Calculated properties

Formula	Symmetry	Method	Remark	Bulk modulus [GPa]
MnFeAl2 intermetallic	Fm-3m, No. 225	PET-OMat-S (machine-learned potential)	-	152
Ta3W2Cu intermetallic	P4/mmm, No. 123	DFT-PBEsol	-	232
K2InH5	P4/mmm	vdW-DF3-opt1	-	19
SrAuZn2Ga	I4mm	MACE-MPA-0 (machine-learned potential)	-	53
AlGa3N2P2	R3m, No. 160	PET-OMat-S (machine-learned potential)	-	99
hafnium molybdenum nitride HfMoN2	P312, No. 149	PET-OMat-S (machine-learned potential)	-	286
V5Cr	Cmmm	hybrid DFT (HSE06)	doubtful: it relaxed to a cell whose proportions differ from the given one's by over 8%	217
SrZnInGa2	Imm2	PET-OMAD-S (machine-learned potential)	-	50
tungsten molybdenum silicide W2MoSi6	Fmmm, No. 69	PET-OMAD-S (machine-learned potential)	-	211
AuPb	P21/m	PET-OMat-S (machine-learned potential)	-	60
palladium indium germanide Pd5InGe	P4/mmm, No. 123	DFT-PBEsol	-	170
K2TeSe3	Cc	MACE-MPA-0 (machine-learned potential)	-	10
Cu4Sn2Se3STe2	P1	MACE-MPA-0+D3(BJ) (machine-learned potential)	-	59
In4ZnP4S	R3m, No. 160	DFT-PBEsol	-	67
NbPt3 intermetallic	I4/mmm, No. 139	DFT-PBEsol	-	284
francium silver mercury sulfide FrAgHgS2	I-4m2, No. 119	DFT-PBEsol	-	31
Hf3Ge3N8	R-3m	DFT-PBEsol	-	214
CaAgCu4	F-43m	DFT-PBEsol	-	105
SnMgLi2Se3S	P1, No. 1	PET-OMAD-S (machine-learned potential)	-	33
SrYZn intermetallic	I4/mmm, No. 139	DFT-PBEsol	-	31
Sr2LuFeO6	Fm-3m	DFT-PBEsol	not the ground state	159
yttrium gallium telluride YGaTe3	Cmc21, No. 36	PET-OMat-S+D3(BJ) (machine-learned potential)	-	26
eta-Ti3N2	R-3m	hybrid DFT (HSE06)	-	237
VWGe2Si2	Cm, No. 8	DFT-PBEsol	-	187